Calculated properties

amorphous InGaZnO4, O atom (bonded to 3 In and 1 Zn; 3.88 Å from the defect) at an O vacancy holding one H (charge +1; as H on metal; the missing O was bonded to 2 In and 2 Zn; nearest metals Zn at 1.9 Å, In at 2.0 Å, In at 2.4 Å, Zn at 2.5 Å and Zn at 3.8 Å) by LAK on r²SCAN geometries (remark: such values missed their lab check; a learned potential made the glass) -> quadrupole coupling C_Q of ¹⁷O -1.95 MHz